Computed values

When tetragonal Mg3Zn2Ga in P4/mmm is calculated with r2SCAN meta-GGA, the elastic tensor component C11 is 72.7 GPa, the elastic tensor component C12 is 44.7 GPa, the elastic tensor component C13 is 51.1 GPa, the elastic tensor component C33 is 65.7 GPa, the elastic tensor component C44 is 34.6 GPa and the elastic tensor component C66 is 41.2 GPa.

When tetragonal CaScBi in I4/mmm is calculated with r²SCAN+rVV10, the elastic tensor component C11 is 86.6 GPa, the elastic tensor component C12 is 32.0 GPa, the elastic tensor component C13 is 26.7 GPa, the elastic tensor component C33 is 97.7 GPa, the elastic tensor component C44 is 27.6 GPa and the elastic tensor component C66 is 44.6 GPa.

We ran r2SCAN meta-GGA on monoclinic Ba3Au2Ge4 in C2/m and found that its elastic tensor component C46 is -1.9 GPa.

When rock-salt rubidium iodide is calculated with r²SCAN+rVV10, the elastic tensor component C11 is 33.2 GPa, the elastic tensor component C12 is 2.4 GPa and the elastic tensor component C44 is 2.7 GPa. Measurements on it find a C11 of 25.85 GPa (rock salt, single crystal), a C12 of 3.82 GPa (cubic, single crystal, 300 K) and a C44 of 2.92 GPa.

When rhombohedral Ca2LaZn2Ga2 in R-3m is calculated with r2SCAN meta-GGA, the elastic tensor component C11 is 109 GPa, the elastic tensor component C12 is 16.1 GPa, the elastic tensor component C13 is 20.5 GPa, the elastic tensor component C33 is 21.5 GPa, the elastic tensor component C44 is 25.1 GPa and the elastic tensor component C14 is 5.7 GPa.

We ran r2SCAN meta-GGA on Zr4CN in Imma and found that its elastic tensor component C11 is 246 GPa, its elastic tensor component C12 is 48.7 GPa, its elastic tensor component C13 is 127 GPa, its elastic tensor component C22 is 242 GPa, its elastic tensor component C23 is 123 GPa and its elastic tensor component C33 is 166 GPa.

We ran r2SCAN meta-GGA on MnCo3 in Immm and found that its elastic tensor component C11 is 277 GPa, its elastic tensor component C12 is 128 GPa, its elastic tensor component C13 is 132 GPa, its elastic tensor component C22 is 359 GPa, its elastic tensor component C23 is 55.1 GPa and its elastic tensor component C33 is 360 GPa.

We ran r²SCAN+U on monoclinic K2FeF5 in C2/m and found that its elastic tensor component C11 is 82.9 GPa, its elastic tensor component C12 is 30.4 GPa, its elastic tensor component C13 is 19.8 GPa, its elastic tensor component C22 is 79.2 GPa, its elastic tensor component C23 is 21.8 GPa and its elastic tensor component C33 is 60.4 GPa.

We ran r2SCAN meta-GGA on CaMg2Pt2 in P4/mbm and found that its elastic tensor component C11 is 143 GPa, its elastic tensor component C12 is 100 GPa, its elastic tensor component C13 is 42.2 GPa, its elastic tensor component C33 is 221 GPa, its elastic tensor component C44 is 32.1 GPa and its elastic tensor component C66 is 37.2 GPa.

We ran r2SCAN meta-GGA on monoclinic Sr3Ni2Ga3 in C2/m and found that its elastic tensor component C11 is 70.0 GPa, its elastic tensor component C12 is 41.2 GPa, its elastic tensor component C13 is 13.6 GPa, its elastic tensor component C22 is 82.0 GPa, its elastic tensor component C23 is 22.0 GPa and its elastic tensor component C33 is 75.8 GPa.

We ran r²SCAN+rVV10 on monoclinic C4H4N2S2 in P2_1/c and found that its elastic tensor component C44 is 6.1 GPa, its elastic tensor component C55 is 12.2 GPa, its elastic tensor component C66 is 4.9 GPa, its elastic tensor component C15 is -2.9 GPa, its elastic tensor component C25 is 1.2 GPa and its elastic tensor component C35 is -11.8 GPa.

When Pr2Mn3Cu9P7 in P-6 is calculated with r2SCAN meta-GGA, the elastic tensor component C11 is 197 GPa, the elastic tensor component C12 is 73.1 GPa, the elastic tensor component C13 is 71.8 GPa, the elastic tensor component C33 is 208 GPa and the elastic tensor component C44 is 52.6 GPa.

When orthorhombic Al5Si in Cmmm is calculated with r2SCAN meta-GGA, the elastic tensor component C44 is 36.5 GPa, the elastic tensor component C55 is 30.3 GPa and the elastic tensor component C66 is 38.0 GPa.

We ran r2SCAN meta-GGA on rhombohedral Cu4Zn3Ga2 in R-3m and found that its elastic tensor component C11 is 189 GPa, its elastic tensor component C12 is 94.6 GPa, its elastic tensor component C13 is 57.1 GPa, its elastic tensor component C33 is 222 GPa, its elastic tensor component C44 is 34.6 GPa and its elastic tensor component C14 is 29.9 GPa.

We ran r2SCAN meta-GGA on orthorhombic ZrTaB3 in Cmcm and found that its elastic tensor component C11 is 469 GPa, its elastic tensor component C12 is 145 GPa, its elastic tensor component C13 is 158 GPa, its elastic tensor component C22 is 588 GPa, its elastic tensor component C23 is 91.1 GPa and its elastic tensor component C33 is 571 GPa.

We ran r2SCAN meta-GGA on rhombohedral Zr3TiSb4 in R3 and found that its elastic tensor component C15 is -0.4 GPa.

When ScZrNi2 in Amm2 is calculated with r2SCAN meta-GGA, the elastic tensor component C11 is 173 GPa, the elastic tensor component C12 is 99.2 GPa, the elastic tensor component C13 is 115 GPa, the elastic tensor component C22 is 142 GPa, the elastic tensor component C23 is 104 GPa and the elastic tensor component C33 is 174 GPa.

When monoclinic Sr2MnO4 in P2_1/c is calculated with r²SCAN+U, the elastic tensor component C46 is -9.1 GPa.

We ran r2SCAN meta-GGA on orthorhombic La3Ga2Al9 in Immm and found that its elastic tensor component C44 is 59.4 GPa, its elastic tensor component C55 is 52.1 GPa and its elastic tensor component C66 is 61.4 GPa.

We ran r²SCAN+rVV10 on triclinic C9H11AlO2Se in P-1 and found that its elastic tensor component C45 is 0.6 GPa, its elastic tensor component C46 is -2.2 GPa and its elastic tensor component C56 is -3.1 GPa.

When monoclinic AgMn(PO4)2 in C2/m is calculated with r²SCAN+U (remark: elastically unstable), the elastic tensor component C11 is 150 GPa, the elastic tensor component C12 is 69.9 GPa, the elastic tensor component C13 is 40.4 GPa, the elastic tensor component C22 is 259 GPa, the elastic tensor component C23 is 66.3 GPa and the elastic tensor component C33 is 121 GPa.

We ran r2SCAN meta-GGA on monoclinic Sr2Co2Ge2C in C2/m and found that its elastic tensor component C11 is 144 GPa, its elastic tensor component C12 is 20.0 GPa, its elastic tensor component C13 is 29.2 GPa, its elastic tensor component C22 is 149 GPa, its elastic tensor component C23 is 45.5 GPa and its elastic tensor component C33 is 91.5 GPa.

We ran r²SCAN+rVV10 on monoclinic AgScSn2Te4 in P2/m and found that its elastic tensor component C44 is 38.1 GPa, its elastic tensor component C55 is 34.3 GPa, its elastic tensor component C66 is 23.0 GPa, its elastic tensor component C15 is -11.2 GPa, its elastic tensor component C25 is 12.8 GPa and its elastic tensor component C35 is -2.1 GPa.

We ran r2SCAN meta-GGA on rhombohedral YNi4ZnGa2 in R-3m and found that its elastic tensor component C11 is 229 GPa, its elastic tensor component C12 is 118 GPa, its elastic tensor component C13 is 83.0 GPa, its elastic tensor component C33 is 159 GPa, its elastic tensor component C44 is 46.7 GPa and its elastic tensor component C14 is -19.5 GPa.

When orthorhombic Sc7Ir2Se2 in Imm2 is calculated with r2SCAN meta-GGA, the elastic tensor component C44 is 32.9 GPa, the elastic tensor component C55 is 53.3 GPa and the elastic tensor component C66 is 57.7 GPa.

We ran r2SCAN meta-GGA on monoclinic Sr4Si2O7F2 in P2_1/c and found that its elastic tensor component C46 is 0.5 GPa.

We ran r²SCAN+rVV10 on Sr2OTe in P4/nmm and found that its elastic tensor component C11 is 77.4 GPa, its elastic tensor component C12 is 66.2 GPa, its elastic tensor component C13 is 16.3 GPa, its elastic tensor component C33 is 96.4 GPa, its elastic tensor component C44 is 17.4 GPa and its elastic tensor component C66 is 51.8 GPa.

We ran r2SCAN meta-GGA on monoclinic La2MoN4 in P2_1/c and found that its elastic tensor component C46 is -5.6 GPa.

When orthorhombic KPdHfF7 in Pnna is calculated with r2SCAN meta-GGA, the elastic tensor component C44 is 14.6 GPa, the elastic tensor component C55 is 38.1 GPa and the elastic tensor component C66 is 11.2 GPa.

When monoclinic MgCo3P8O24 in C2 is calculated with r²SCAN+U, the elastic tensor component C11 is 94.0 GPa, the elastic tensor component C12 is 39.5 GPa, the elastic tensor component C13 is 42.6 GPa, the elastic tensor component C22 is 144 GPa, the elastic tensor component C23 is 65.3 GPa and the elastic tensor component C33 is 113 GPa.

We ran r2SCAN meta-GGA on monoclinic Sr2ScTaS6 in P2_1/c and found that its elastic tensor component C44 is 46.4 GPa, its elastic tensor component C55 is 34.6 GPa, its elastic tensor component C66 is 44.8 GPa, its elastic tensor component C15 is -0.8 GPa, its elastic tensor component C25 is 0.0 GPa and its elastic tensor component C35 is -2.7 GPa.

When monoclinic La3Mg7Ge4 in C2/m is calculated with r2SCAN meta-GGA, the elastic tensor component C46 is 0.5 GPa.